Calculations on tetragonal La2MgNi2 (#127) with r2SCAN yield a rms displacement along one axis at 0 K (La) of 0.041 Å, a rms displacement along one axis at 0 K (Mg) of 0.065 Å and a rms displacement along one axis at 0 K (Ni) of 0.060 Å.

Calculations on cubic PtSnTe (#198) with r2SCAN (remark: signs depend on the cell's orientation) yield a piezoelectric strain coefficient (d14) of 1.7 pC/N.